reaction CO2* → CO* + O* on Ir(211) precovered with 9.1 CO per nm², 1.09 nm² cell / RPBE//rev-vdW-DF2 / reverse Ea relative to isolated adsorbed products: 0.65 eV / energy of the activated complex relative to the reactant in the gas phase: 2.18 eV
niobium mononitride (space group P-6m2, No. 187), Li_i / r2SCAN (remark: not checked against measurements) / dissolution energy of Li, referenced to bulk Li: 2.58 eV